Task: estimate the r²SCAN result for cesium protactinium oxide (Cs₂Pa₃O₈) in C2/m.
Answer: calculated band gap 0.00 eV

Q: What does r²SCAN give for La₃SiN₃Se₂ in R3̄?
A: The formation energy is -1.94 eV/atom.

Q: What does r²SCAN give for cesium zinc scandium fluoride (Cs₂Zn₃ScF₁₂) in R3̄m?
A: The reflectance (450 nm) is 2 %, the reflectance (550 nm) is 3 %, the reflectance (633 nm) is 3 % and the reflectance (650 nm) is 3 %.

Task: estimate the r²SCAN+rVV10 result for mercury uranium fluoride (Hg₂UF₆) in P3̄1m.
Answer: width of hyperbolic range 1.30 eV and mean interband ε2 from 800 to 2500 nm 0.01

Q: What does r²SCAN give for the Mg-Ni-Ag compound MgNi₄Ag in F4̄3m?
A: The magnetic moment is 0.28 μB/atom.

Q: What does r²SCAN give for Y2Pt4CuSb3 in P-4m2?
A: The states at Fermi level with spin-orbit coupling is 0.44 per eV per atom.

Task: estimate the r²SCAN result for strontium aluminum silicide (Sr₃Al₂Si₂) in Immm.
Answer: states at the Fermi level per eV per atom of its element (Sr 4d) 0.35, states at the Fermi level per eV per atom of its element (Al 3p) 0.21 and states at the Fermi level per eV per atom of its element (Si 3p) 0.13

Task: estimate the r²SCAN+U result for sodium indium vanadium fluoride (Na₂InVF₈) in Cmmm.
Answer: electron density of states mass 28 m_e, effective density of conduction states at 300 K 3.8e+21 per cm³, distance to the next conduction band of its spin 1.03 eV, distance to the conduction bottom of the other spin 0.91 eV, hole mass 48 m_e and hole density of states mass 14 m_e

Q: What does r²SCAN+rVV10 give for rubidium lanthanum plutonium sulfide (Rb₃La₂PuS₆) in C2/m?
A: The electron density of states mass is 11 m_e, the effective density of conduction states at 300 K is 9.1e+20 per cm³, the distance to the next conduction band of its spin is 0.07 eV, the distance to the conduction bottom of the other spin is 0.52 eV, the hole density of states mass is 15 m_e and the effective density of valence states at 300 K is 1.5e+21 per cm³.

Q: What does HSE06 give for Rb2H2Cl3F in Fmm2?
A: The calculated least direct gap is 6.16 eV and the calculated band gap with spin-orbit coupling is 6.16 eV.

Task: estimate the r²SCAN+rVV10 result for N₂H₉PO₄ in P2₁/c.
Answer: hole mass (along b) 21 m_e, hole mass (at 8° from [10−1]) 22 m_e and hole mass (at 10° from [101]) 36 m_e

Q: What does r²SCAN+U give for sodium uranium oxide (Na₃U₄O₁₂) in R3̄?
A: The energy above hull is 11 meV/atom and the density is 7.11 g/cm³.

Task: estimate the r²SCAN result for calcium titanium tantalum nitride (Ca₃TiTa₃N₈) in R3̄m.
Answer: field gradient's asymmetry (Ta) 0.61, quadrupole coupling size (Ta) 871 MHz and highest NQR line (Ta) 179 MHz

Q: What does r²SCAN give for the Ni-Au-In compound Ni₂AuIn in I4̄m2?
A: The colour CIELAB (L*) is 77, the colour CIELAB (a*) is 3, the colour CIELAB (b*) is 6 and the colour CIELAB (C*) is 7.

Task: estimate the r²SCAN result for cesium thallium lead fluoride (CsTlPbF₄) in I4mm.
Answer: field gradient Vzz (Cs) -7.66 ×10²¹ V/m², field gradient's asymmetry (Cs) 0.00, quadrupole coupling size (Cs) 0.635 MHz, highest NQR line (Cs) 0.136 MHz, field gradient Vzz (Tl) -21.9 ×10²¹ V/m² and field gradient's asymmetry (Tl) 0.00

Q: What does r²SCAN give for magnesium tungsten rhodium boride (Mg₂WRh₅B₂) in P4/mbm?
A: The wavelength (dip in reflectance) is 570 nm and the reflectance (dip in reflectance) is 45 %.